Q: What does HSE06 give for InNi$_2$Sn$_5$Sr$_2$ (space group Amm2) (remark: doubtful)?
A: The mixing enthalpy with respect to I4mm SrNiSn$_3$ and I4mm SrNiIn$_3$ is -13.10 meV per atom.